DFT results

## Sc2HfRu3 (P4/mmm), (101) surface, 9.1 Å film
r²SCAN results
γ_surf: 2.48 J/m^2

## CaVGe3 (P63/mmc), (10-10) surface, 15.9 Å film
HSE results
remark: doubtful: it includes the strain energy of another functional's geometry
γ_surf: 0.91 J/m^2

## cubic MgTiAuAg(110) slab (F-43m, cubic), 6.8 Å thick film
EAM (force field) results
γ_surf: 0.89 J/m^2

## monoclinic GdO2(010) slab (C2/m, monoclinic), 5.8 Å thick film
SevenNet-l3i5 (machine-learned potential) results
γ_surf: 1.10 J/m^2